Simulation summary

LAK predicts that TiV2C2 (space group Immm, no. 71) has a density of electronic states g(E) within roughly 0.2 eV on either side of the Fermi level of 0.377 states/eV per atom.
vdW-DF-cx predicts that Co3PtCu (space group R3m, no. 160) (2.5 GPa) has a net spin moment of 1.06 μ_B/atom.
mBEEF gives LaAu2ZnGe (space group P4/nmm, no. 129) (remark: doubtful: it includes the strain energy of another functional's geometry) a formation enthalpy of -0.75 eV per atom.
DFT-HSE06 gives Cr4SnS8 (space group F-43m, no. 216) (spin-parallel state) a net spin moment of 0.90 μ_B/atom.
DFT-r2SCAN gives ZrNi2Ge (space group P63/mmc, no. 194) (+2.4% biaxial strain in (0001), no Poisson relaxation) a theoretical bandgap of 0.00 eV.
MACE-MPA-0 (machine-learned potential) predicts that Ti3Ru3Si2Ge (space group P-6, no. 174) (remark: doubtful: it relaxed to a cell whose proportions differ from the given one's by over 8%) has a B0 of 197 GPa.
DFT-HSE06 predicts that MnNi5Ga6 (space group Immm, no. 71) (ε_biax = -2% in the (001) plane) (remark: not the ground state; doubtful: it relaxed to a cell whose proportions differ from the given one's by over 8%) has a density of electronic states g(E) within roughly 0.4 eV on either side of the Fermi level of 0.268 states/eV per atom, a near-EF spin polarization of -10.61 %, a maximum local spin moment of 4.031 Bohr magnetons, an energy difference ΔE with respect to the unstrained lattice of 6.980 meV atom⁻¹ and a direction-averaged in-plane stress σip (positive for tension) of -4.612 GPa.
r2SCAN+D3(BJ) predicts that WMoS4 (space group P-6m2) has a formation enthalpy of -1.02 eV per atom.